{"formula": "PbSiGe2", "sg": "Amm2", "case": "-1.6% uniaxial strain along [100]", "xc": "WC", "density of states within about 0.2 eV of the Fermi level [states/eV per atom]": 0.093}